Calculated properties

* β-Si₃N₄(0001) surface with OH and NH densities of 6.0 and 6.0 nm⁻², respectively, reaction O-H* + Mo(MeCp)(CO)2(NO) → O-Mo(CO)2(NO)* + MeCpH (Mo(MeCp)(CO)2(NO) = dicarbonyl(methylcyclopentadienyl)(nitrosyl)molybdenum), slab cell with a surface area of 1.50 nm²: r²SCAN+rVV10 (remark: an unconfirmed saddle; the slab has a lower form) q_Bader of the reacting H atom at the transition state 0.43 e, q_Bader of the reacting Mo atom at the transition state 1.60 e
* a-HfO₂ slab with 6.7 surface OH per nm², reaction C3H7Cl2OSi* + H* → C3H8Cl2OSi at a full inhibitor layer of trichloro(propyl)silane (bound by Si(nPr)Cl3 + H* → SiC3H7Cl2* + HCl; 2.5 per nm²), slab cell with a surface area of 1.19 nm²: r²SCAN+rVV10 (remark: one patch of a glass that a learned potential made) q_Bader of the reacting H atom at the transition state 0.67 e, q_Bader of the reacting Cl atom at the transition state -0.78 e